Calculated properties

At the GGA-PBEsol level, PtAuAgIn [P42/mmc, #131] shows a mean atomic volume of 17.0 Å^3/atom.
According to SevenNet-l3i5 (machine-learned potential), LiCaAs [P4/nmm, #129] (remark: doubtful: it relaxed to a cell whose proportions differ from the given one's by over 8%) has a mean atomic volume of 27.2 Å^3/atom.
At the HSE level, In2Al5As4P3 [R3m, #160] shows a mean atomic volume of 23.3 Å^3/atom.
According to r2SCAN-L, Nb2CrMn [Fm-3m, #225] has a mean atomic volume of 14.5 Å^3/atom.